Simulation summary

| Compound | Space group | Case | Functional | Remark | Result |
|---|---|---|---|---|---|
| gas-phase YCl2 fragmenting into YCl and atomic chlorine | - | - | PBE0-D3(BJ)//ωB97X-D3(BJ) | not checked against measurements | bond dissociation energy at 0 K 5.10 eV |
| free-standing (-111) slab of monoclinic (P21/c) ZrO2 with 6 cation layers | - | bare, doped with 1 Ti for Zr per 44 Å² cell, dopants in the outermost cation layer | r2SCAN on r2SCAN+rVV10 geometries | the same calculation in r2SCAN+rVV10 missed its lab check | segregation energy from the film's middle (negative if favorable) -0.172 eV per Ti |
| (001) surface of hydroxylated monoclinic HfO2, 7.6 bridging OH groups per nm², following adsorption of 5.7 HF per nm² | - | 1.05 nm^2 surface supercell | r2SCAN+rVV10 | a rebuilt layer, which a real surface needn't reach | mean Bader charge (added F bonded to 1 Hf) -0.78 e; mean F-Hf bond length (added F bonded to 1 Hf) 2.045 Å |
| gas-phase dissociative ionization e⁻ + SiMeCl → SiMe⁺ + Cl + 2 e⁻ | - | - | B2GP-PLYP-D3(BJ)//ωB97X-D3(BJ) | not checked against measurements | thermochemical threshold energy at 0 K 11.43 eV |
| amorphous InGaZnO4 of low density (5.24 g/cm³) | - | O atom (bonded to 1 In, 1 Ga and 1 Zn at 1.83 to 2.05 Å) (the lower in coupling of 2 such), defect-free, quenched sample 7 | HSE06 on r2SCAN geometries | such values missed their lab check; a learned potential made the glass | quadrupole coupling C_Q of ¹⁷O -5.62 MHz |
| SiMe3(OEt) adsorbed on bare Ru(0001) | - | molecularly adsorbed at 0.99 per nm² | r2SCAN+rVV10 | this method missed its lab check; at best metastable, as a reacted form is lower in r2SCAN+rVV10 | adsorption energy (negative if bound) -1.14 eV |
| reaction NbF5(g) + 13/2 SiH3Cl(g) → NbSi2(s) + 5/4 SiF4(g) + 13/4 SiH2Cl2(g) + 13/2 H2(g), per NbF5 consumed | - | - | optB88-vdW//rev-vdW-DF2 | this method missed its lab check, putting depositions too far uphill | electronic reaction energy -3.46 eV; reaction free energy with each gas at 1 bar (200 °C) -4.98 eV; reaction free energy with each gas at 1 bar (300 °C) -5.26 eV; reaction free energy with each gas at 1 bar (400 °C) -5.56 eV |
| clean Cu(111) | - | reaction [C4H9S]* + Hf(OiPr)4 → OiPr* + [C4H9S]Hf(OiPr)3* (Hf(OiPr)4 = tetraisopropoxohafnium) at a full inhibitor layer of butanethiol (bound by BuSH → C4H9S* + ½ H2; 6.1 per nm²), simulation cell cross-section 1.48 nm² | r2SCAN+rVV10 | a surface atom is drawn up, over an unknown barrier; an inhibitor lifts off the surface, over an unknown barrier; an unconfirmed saddle | Bader charge of the reacting Cu atom at the transition state 0.50 e; Bader charge of the reacting S atom at the transition state -0.53 e; Bader charge of the reacting Hf atom at the transition state 2.52 e; Bader charge of the reacting O atom at the transition state -1.17 e |
| monoclinic P21/c ZrO2 with 6.25% Si substitution on the cation sublattice and 3.12% uncompensated vacancies on the O sublattice | - | σ = 0, single SQS configuration, Zr30Si2O62 | HSE06 on r2SCAN+rVV10 geometries | not checked against measurements | theoretical band gap (counting any defect levels) 1.78 eV |
| the aqueous equilibrium [Hf(OH)3(H2O)4]⁺ ⇌ [Hf(OH)4(H2O)2] + H2O + H⁺ | - | - | ωB97M-V/C-PCM//B3LYP-D4 with no outer waters and a literature proton hydration energy | the same calculation in ωB97M-V/SMD missed its lab check | pKa at 25 °C -1.6 |
| diamond cubic Si | - | substitutional Ge impurity adjacent to a substitutional N impurity, charge 0, spin 1/2, about C3v symmetry, nucleus: Si with 4 Si at 2.35 to 2.36 Å, 7.6 Å from the atom with the most spin, mean of 3 alike | hybrid DFT (HSE06) | sensitive to the k-mesh; the isotropic part lacks core polarization | isotropic ²⁹Si hyperfine coupling a -6.71 MHz; axial ²⁹Si hyperfine coupling b (A∥ = a + 2b) -0.73 MHz |
| O interstitial in amorphous In-Zn-O (In:Zn = 1:1) | - | at a site where it rests at charge 0 as a peroxide ion, with O bonded to Zn at 1.98 Å, Zn at 2.10 Å, In at 2.62 Å, and O bonded to Zn at 2.03 Å, In at 2.11 Å, Fermi level at the conduction band minimum, against ½O2 | DFT (r2SCAN) | a learned potential made the glass; not checked against measurements, and a related check on crystals missed; one site in one model | formation energy (charge 0) 0.81 eV; formation energy (charge -2) 0.10 eV |
| a shorted capacitor of wurtzite Al0.67Sc0.33N (0001) between Pt(111) electrodes | - | 8 cation planes thick, ordered alloy with zigzag chains of the rarer cation, at +1% biaxial strain, fcc Pt strained to fit the film, abrupt single-domain model | r2SCAN+rVV10 | not checked against measurements | out-of-plane zero-field polarization of the structure in the film's middle (counted from the layered hexagonal structure) 100.5 μC/cm²; electric displacement field in the film's middle 101.1 μC/cm²; out-of-plane strain in the film's middle (relative to the bulk at the same in-plane lattice) 0.1 %; mean out-of-plane polar cation-anion offset in the bulk 0.47 Å |
| Ca-substituted polar orthorhombic HfO2 with Ca on 6.25% of cation sites and 3.12% of the O sites vacant to compensate it | - | (001)-oriented film, ε = +2% (biaxial), one Hf30Ca2O62 special quasirandom structure, monodomain, x1 along the long cell axis, x3 along P referenced to fluorite | DFT (PBEsol) | not checked against measurements | piezoelectric constant d33,f of a clamped film (along its normal) -5.24 pm/V |
| clean c-TaN(100) with a distorted structure | - | N atom (bonded to 2 H and C) of intact adsorbed aniline, adsorbate coverage of 0.65 per nm² | r2SCAN+rVV10 | the thin slab distorts; the surface is metastable, as it has a lower form | bond length N-H 1.01 Å; bond length N-C 1.35 Å; height above the adsorbate-free surface's top heavy atom 2.6 Å |
| Al-substituted polar orthorhombic ZrO2 with Al on 6.25% of cation sites and 1.56% of the O sites vacant to compensate it | - | polar-phase (111) in-plane lattice, ε_∥ = 0%, this phase in its lowest-energy epitaxial orientation, single quasirandom Zr30Al2O63 supercell | DFT (LDA) | not checked against measurements | energy relative to the polar Pca21 film 0.0 meV per formula unit |
| YAG (Y3Al5O12) | Ia-3d | C on Al's site, on the 24d site with 4 O neighbours at a mean 1.77 Å | hybrid DFT (HSE06) | the host's gap may be too narrow; this method missed its lab check | transition level above valence band (+1/-1) 5.09 eV; transition level below conduction band (+1/-1) 1.20 eV |
| the gas-phase ion-pair formation e⁻ + EtCOOH → CH3CH2CO⁺ + OH⁻ + e⁻ | - | parent molecule: propionic acid | r2SCAN-D4//ωB97X-D3(BJ) | not checked against measurements | thermochemical threshold energy at 0 K 9.77 eV |
| pseudomorphic Os on bare TiN(111), ending in Ti | - | 2 monolayers | r2SCAN+rVV10 | the slab's magnetism may be an artefact | work function 4.82 eV; shortest distance from the first layer to substrate Ti 2.76 Å; Bader charge per atom of the first layer -0.56 e; magnitude of the top layer's Hirshfeld spin moment per atom 0.00 μB; top layer's d-band centre relative to the Fermi level -1.46 eV |
| clean Ge(001)-2×1, strained by −3.0% in its plane | - | neutral P atom on Ge's site, 1.20 nm² cell | HSE06-D3(BJ)//r2SCAN+rVV10 | r2SCAN+rVV10 missed its lab check | segregation energy from the ninth atomic layer to the top atomic layer (negative if favourable) -1.02 eV; segregation energy from the ninth atomic layer to the second atomic layer (negative if favourable) -0.62 eV; segregation energy from the ninth atomic layer to the third atomic layer (between the dimer rows) (negative if favourable) -0.21 eV; segregation energy from the ninth atomic layer to the third atomic layer (under a dimer row) (negative if favourable) -0.69 eV; segregation energy from the ninth atomic layer to the fourth atomic layer (between the dimer rows) (negative if favourable) -0.20 eV; segregation energy from the ninth atomic layer to the fourth atomic layer (under a dimer row) (negative if favourable) -0.58 eV |
| the aqueous cleavage of the Y-O bond of YCl2(H2O)-OY(OH)2(H2O) (a cluster model of Y2O3) by H2O2 (keeping its O-O bond) | - | 3 further explicit waters, etchant at 1 mol/L, a path on which the metal first binds the new group | ωB97M-V/SMD//B3LYP-D4 | this method missed its lab check; includes the metal's uptake of water; the metal may hold too few waters; forms with a further bridge, which can be much lower, were left out | Gibbs energy of the fourth transition state relative to the separated reactants (Y-O breaks, 25 °C) -54.1 kJ/mol; Gibbs energy of the product complex relative to the separated reactants (25 °C) -64.4 kJ/mol |
| gas-phase ion-pair formation e⁻ + AlHMeCl → AlMeCl⁺ + H⁻ + e⁻ | - | - | ωB97M-V//ωB97X-D3(BJ) | not checked against measurements | thermochemical threshold energy at 0 K 9.68 eV |
| 3C-SiC | F-43m | interstitial Cl, charge +1, no free-carrier scattering, 1e20 defects/cm³ | HSE06 (partly with r2SCAN force constants) + T-matrix and Boltzmann transport | the same calculation in r2SCAN missed its lab check on dopants that give free carriers; the defect's scattering is probably a little low; from a small supercell, whose images affect the defect strongly | mean phonon-defect scattering rate (2 THz) 0.23 ns⁻¹; mean phonon-defect scattering rate (3 THz) 1.9 ns⁻¹; mean phonon-defect scattering rate (4 THz) 33 ns⁻¹; mean phonon-defect scattering rate (6 THz) 72 ns⁻¹; mean phonon-defect scattering rate (8 THz) 140 ns⁻¹; mean phonon-defect scattering rate (12 THz) 80 ns⁻¹ |
| Ti(NH)Br* → Ti(NH)* + Br* on N/Ti-terminated TiN(100) | - | - | rev-vdW-DF2 | this method puts whole depositions too far uphill | reaction energy (each species adsorbed separately) 1.39 eV |